First-principles data

We ran rigid-ion Morse (force field) on SnGe2O6 in #5 (P1 ordered phase, 33% dissimilar pairs) and found that its energy relative to the C2 order with 67% unlike pairs is 10.82 meV/atom.